Calculated properties

α-quartz SiO2(10-10) with 7.6 vicinal ≡Si-OH per nm², In atom (bonded to 3 C, and to O of the surface) of intact adsorbed InMe3, adsorption density 0.76 nm⁻² | r²SCAN+rVV10 | shortest bond length In-C 2.17 Å | longest bond length In-C 2.19 Å | bond length In-O (to the surface) 2.38 Å | height above the adsorbate-free surface's top heavy atom 2.3 Å